Compound, System, Theory, Remark, C_Q(¹⁷O) [MHz]
a-InGaZnO (In:Ga:Zn = 1:3:2), "O atom (bonded to 1 In and 2 Ga; 2.71 Å from the defect) at an O vacancy (charge 0; the missing O was bonded to 2 In, 1 Ga and 1 Zn; nearest metals In at 1.8 Å, Zn at 1.9 Å, In at 2.3 Å, Zn at 3.2 Å and Ga at 3.2 Å)", HSE06 on r²SCAN geometries, such values missed their lab check; a learned potential made the glass; includes a lasting rearrangement of the glass, 4.57